DFT results

Formula; Space group; Functional; Calculated minimum direct energy gap less the fundamental gap with the dielectric-dependent range-separated hybrid DD-RSH-CAM [eV]
Hg3SbS4Cl; R3m, rhombohedral; DD-RSH-CAM with spin-orbit coupling; 0.04
Ga4P4Se3S13; P1; DD-RSH-CAM with spin-orbit coupling; 0.18
Li6GeBr8; Fm-3m, cubic; DD-RSH-CAM with spin-orbit coupling; 0.29
AlAgSiTe4; I-4, tetragonal; DD-RSH-CAM with spin-orbit coupling; 0.74
Zn2SeIBr; Imm2, orthorhombic; DD-RSH-CAM with spin-orbit coupling; 0.00
BeF2 (beryllium fluoride); I-43m, cubic; DD-RSH-CAM; 0.06
CsH; P63/mmc; DD-RSH-CAM with spin-orbit coupling; 0.00
Ga2Sr3N4; Pnna, orthorhombic; DD-RSH-CAM with spin-orbit coupling; 0.00